Cl on O's site in amorphous In-Ga oxide (In:Ga = 2:1), at an O site originally bonded to In at 2.08 Å, In at 2.14 Å, In at 2.15 Å, In at 2.40 Å by HSE06 (relaxed in HSE06) (remark: a learned potential made the glass; not checked against measurements; one site in one model) -> energy of reaction of ½Cl2 with the oxygen vacancy of charge 0 to give a filled site of charge +1 (Fermi level at the bottom of the conduction band, negative if energetically favourable) -0.97 eV, energy of reaction of ½Cl2 with the oxygen vacancy of charge +2 to give a filled site of charge +1 (Fermi level at the bottom of the conduction band, negative if energetically favourable) -0.75 eV
F occupying the oxygen site in a-InGaZnO4, O site coordinated by one Ga (1.85 Å), one Zn (2.05 Å) and two In (2.16, 2.55 Å) in the pristine host by DD-PBE0 (remark: a learned potential made the glass; not checked against measurements; one site in one model) -> energy of reaction of ½F2 with the oxygen vacancy of charge 0 to give a filled site of charge +1 (Fermi level at the bottom of the conduction band, negative if energetically favourable) -4.36 eV, energy of reaction of ½F2 with the oxygen vacancy of charge +2 to give a filled site of charge +1 (Fermi level at the bottom of the conduction band, negative if energetically favourable) -5.14 eV
O-site F in amorphous Ga-Zn mixed oxide ([Ga]:[Zn] = 2:1), at an O site with original Ga–O bond lengths of 1.84, 1.86 and 1.87 Å by DFT-HSE06 (remark: a learned potential made the glass; not checked against measurements; one site in one model) -> energy of reaction of ½F2 with the oxygen vacancy of charge 0 to give a filled site of charge +1 (Fermi level at the bottom of the conduction band, negative if energetically favourable) -3.71 eV, energy of reaction of ½F2 with the oxygen vacancy of charge +2 to give a filled site of charge +1 (Fermi level at the bottom of the conduction band, negative if energetically favourable) -5.54 eV
N on O's site in amorphous In-Ga oxide (In:Ga = 1:1), mean over sites by DFT-HSE06 (remark: a learned potential made the glass; not checked against measurements, and a related check on crystals missed) -> energy of reaction of ½N2 with the oxygen vacancy of charge 0 to give a filled site of charge -1 (Fermi level at the bottom of the conduction band, negative if energetically favourable) 0.35 eV, energy of reaction of ½N2 with the oxygen vacancy of charge +2 to give a filled site of charge -1 (Fermi level at the bottom of the conduction band, negative if energetically favourable) 0.23 eV
fluorine-on-oxygen substitutional defect in amorphous indium-gallium-zinc oxide (In:Ga:Zn molar ratio of 5:1:6), on a fourfold-coordinated O site with In neighbors at 1.99, 2.19, 2.20 and 2.24 Å in the defect-free host by DFT-r2SCAN (remark: a learned potential made the glass; not checked against measurements; one site in one model) -> energy of reaction of ½F2 with the oxygen vacancy of charge 0 to give a filled site of charge +1 (Fermi level at the bottom of the conduction band, negative if energetically favourable) -3.80 eV, energy of reaction of ½F2 with the oxygen vacancy of charge +2 to give a filled site of charge +1 (Fermi level at the bottom of the conduction band, negative if energetically favourable) -3.15 eV
fluorine-on-oxygen substitutional defect in amorphous indium-gallium-zinc oxide (In:Ga:Zn molar ratio of 2:1:1), site: O, original bonds: O–Ga 1.83 Å, O–Ga 1.88 Å, O–In 2.12 Å by HSE06 (relaxed in HSE06) (remark: a learned potential made the glass; not checked against measurements; one site in one model) -> energy of reaction of ½F2 with the oxygen vacancy of charge 0 to give a filled site of charge +1 (Fermi level at the bottom of the conduction band, negative if energetically favourable) -4.21 eV, energy of reaction of ½F2 with the oxygen vacancy of charge +2 to give a filled site of charge +1 (Fermi level at the bottom of the conduction band, negative if energetically favourable) -3.73 eV
O-site N in amorphous In-Zn mixed oxide ([In]:[Zn] = 1:3), on a fourfold-coordinated O site with Zn (1.95, 2.00, 2.03 Å) and In (2.05 Å) neighbors in the pristine host by DFT-HSE06 (remark: a learned potential made the glass; not checked against measurements, and a related check on crystals missed; one site in one model) -> energy of reaction of ½N2 with the oxygen vacancy of charge 0 to give a filled site of charge -1 (Fermi level at the bottom of the conduction band, negative if energetically favourable) 0.79 eV, energy of reaction of ½N2 with the oxygen vacancy of charge +2 to give a filled site of charge -1 (Fermi level at the bottom of the conduction band, negative if energetically favourable) 0.35 eV
nitrogen-on-oxygen substitutional defect in amorphous indium-gallium-zinc oxide (In:Ga:Zn molar ratio of 3:1:1), on a fourfold-coordinated O site with In neighbors at 2.12, 2.24, 2.34 and 2.37 Å in the defect-free host by HSE06 (relaxed in HSE06) (remark: a learned potential made the glass; not checked against measurements, and a related check on crystals missed; one site in one model) -> energy of reaction of ½N2 with the oxygen vacancy of charge 0 to give a filled site of charge -1 (Fermi level at the bottom of the conduction band, negative if energetically favourable) 0.88 eV, energy of reaction of ½N2 with the oxygen vacancy of charge +2 to give a filled site of charge -1 (Fermi level at the bottom of the conduction band, negative if energetically favourable) 1.86 eV